{"formula": "Sn3GeSi2N8", "sg": "Pm", "case": "+2% biaxial strain in the (001) plane", "xc": "DFT-PBEsol", "remark": "doubtful", "orientationally averaged effective hole mass (harmonic average) [m_e]": 5.834}
{"formula": "rhombohedral FNSr2", "sg": "R-3m", "xc": "optB88-vdW", "remark": "doubtful", "orientationally averaged effective hole mass (harmonic average) [m_e]": 2.824}
{"formula": "CdMnSe2", "sg": "Pm", "case": "+3% biaxial strain in the (100) plane", "xc": "AM05", "remark": "doubtful", "orientationally averaged effective hole mass (harmonic average) [m_e]": 0.356}
{"formula": "orthorhombic O6Pb2TiZr", "sg": "Amm2", "xc": "DFT-r2SCAN", "orientationally averaged effective hole mass (harmonic average) [m_e]": 0.593}